G₀W₀@r2SCAN run on TlBaSn2O6 in Fm-3m finished: Fermi-level band narrowing in r2SCAN-based single-shot GW = -7 %, occupied quasiparticle bandwidth from one-shot GW on r2SCAN = 9.77 eV, quasiparticle residue Z_F at the Fermi surface in G₀W₀ starting from r2SCAN = 0.55
G₀W₀@r2SCAN run on Rb4Bi4O11F in P4/mmm finished: Fermi-level band narrowing in r2SCAN-based single-shot GW = -22 %, occupied quasiparticle bandwidth from one-shot GW on r2SCAN = 12.20 eV, quasiparticle residue Z_F at the Fermi surface in G₀W₀ starting from r2SCAN = 0.59
G₀W₀@r2SCAN run on Hg3SbO2F6 in R-3m finished: Fermi-level band narrowing in r2SCAN-based single-shot GW = -16 %, occupied quasiparticle bandwidth from one-shot GW on r2SCAN = 4.80 eV, quasiparticle residue Z_F at the Fermi surface in G₀W₀ starting from r2SCAN = 0.62
G₀W₀@r2SCAN run on KSrSi2O6 in Fm-3m finished: Fermi-level band narrowing in r2SCAN-based single-shot GW = 12 %, occupied quasiparticle bandwidth from one-shot GW on r2SCAN = 11.86 eV, quasiparticle residue Z_F at the Fermi surface in G₀W₀ starting from r2SCAN = 0.49